DFT results

crystal	space group	functional	remark	result	experiment
MnMoN₂(110) surface	Pbcm	r²SCAN	-	surface energy γ 2.3 J m⁻²	-
LaGdUO6	P21/m	r²SCAN	-	maximum magnetic moment on an individual atom 6.85 μB; magnetisation μ0M 0.00 T; energy gain of the FM state over the most stable alternative spin configuration -1 meV per magnetic atom	-
Li11Ti24N36	P2/m	r²SCAN	-	compression modulus 159 GPa	-
As₄BrC₁₂F₃₁N₁₂(001) surface	P1	r²SCAN+rVV10	-	surface energy γ 0.1 J m⁻²	-
PtS	P42/mmc	r²SCANh	-	computed minimum direct band gap 1.57 eV; computed E_gap with SO coupling 1.36 eV; density 10.16 g/cm3; decomposition energy ΔEd (compound minus competing phases) -167 meV per atom	band gap 0.64 eV (thermal gap), band gap 0.64 eV (tetragonal, B17, polycrystal, thermal gap, p-type), density 10.25 g/cm³ (tetragonal, 298 K)
Lu₂S₄Sn	Fd3̄m	r²SCAN+rVV10	-	magnetization M 0.0 Bohr magnetons per atom	-
BiInLa₂N₂	R3m	HSE06	-	formation energy per atom -0.9 eV atom⁻¹	-
Ge₆La₅Th₃(213̄1) surface	R3	r²SCAN	-	surface energy γ 1.1 J m⁻²	-
AgAlMgS₃	C222₁	HSE06	-	computed Eg 2.8 eV	-
Pd₉Se₈	Fm3̄m	r²SCAN	-	magnetization M 0.0 Bohr magnetons per atom	-
NaHfTi2N4	R-3m	r²SCAN	-	formation energy per atom -1.6 eV atom⁻¹	-
CaCo₃MgNaSi₃Zr	P4/nmm	r²SCAN+rVV10	-	V/N 18 A^3/atom	-
Al8V7O24(BO3)F	P1	HSE06	the magnetic order is undecided	magnetization M 0.2 Bohr magnetons per atom	-
CdF₂Pb₂S₂	P4₂/nmc	G0W0 with spin-orbit coupling	-	computed Eg 2.8 eV	-
O₈Sr₃V₂(011̄5) surface	R3̄m	r²SCAN	-	surface energy γ 0.8 J m⁻²	-
Co₅Fe₃Sc₄	P6̄m2	r²SCAN, from the Fermi surface	-	mean plasma frequency 2.94 eV	-